GaIn₃PAs₂Sb (#6) by DFT (r2SCAN) (remark: doubtful: it includes the strain energy of another functional's geometry) => mixing enthalpy with respect to Pmm2 In₄PAs₂Sb and Pmm2 Ga₄PAs₂Sb 11.40 meV per atom